DFT results

A7 Sb was studied in PBE+D3(BJ), where its mean density of states in a window of roughly ±0.4 eV centred on EF equals 0.233 states/eV per atom.

Within DFT (PBEsol), a Cl substitutional on O in calcite-type CrBO3 (16.7% Cl) is found to have a unit-cell edge length a of 4.801 angstrom, a unit-cell edge length c of 15.42 angstrom, an average distance from the dopant site to its nearest neighbor of 1.858 angstrom and a ΔV_atom/V_atom of 19.16 %.

The (11-20) face of ZnHg2S2Se (P3m1) (8.3 Å film) was studied in DFT-LDA, where its ionization energy equals 5.96 eV.

Within HSE06 hybrid DFT, the (111) face of cubic diamond (C) (8.2 Å film, hydrogen-capped) is found to have a theoretical smallest direct gap of 3.523 eV. In the lab, bulk C (diamond, Fd-3m) shows a smallest direct gap of 7.0 eV (approximate, optical spectrum threshold).

ordered Al0.25Ga0.75P0.5As0.5 (Fmm2) was studied in HSE06 hybrid DFT (remark: doubtful: it includes the strain energy of another functional's geometry), where its mixing energy relative to Al2PAs and Ga2PAs in the P-4m2 structure equals 1.964 meV atom⁻¹.

Within PW91, a sheet of AlF3 is found to have a maximum zone-centre phonon frequency ω_max of the modelled cell of 729.0 1/cm.

Within revPBE, the (010) face of HfVO4 (Cmmm) (10.0 Å film) (remark: doubtful: it includes the strain energy of another functional's geometry) is found to have a surface energy σ of 0.52 J/m^2.

Within DFT-LDA, a nanosheet of Ge3H (with Br for the outermost H) (remark: doubtful: the k-points may have missed a band edge, or a crossing of bands) is found to have an ionization energy of 5.61 eV.

Within PBEsol+D3(BJ), a neutral interstitial H atom in In3GaAl2As6 (P3m1) (36-atom cell, from the pure elements) (remark: doubtful: it includes the strain energy of another functional's geometry) is found to have a formation energy E_f of 1.23 eV.

A nanosheet of ordered MoSe1.5Te0.5 (Pmc21) (1 layer) was studied in DFT (PBE) (remark: doubtful), where its ionization energy equals 4.92 eV.

Within revPBE, a (110) film of GaSb (about 9 Å thick, with N for the outermost Sb) is found to have an E_vac − EF of 4.64 eV.

A Sn substitutional on As (site 1 of 2) in B3As2Sb (P3m1) (1 in 8) was studied in r2SCAN meta-GGA, where its theoretical maximum gap around the Fermi energy equals 0.759 eV and its theoretical gap between the highest occupied and lowest unoccupied levels equals 0.000 eV.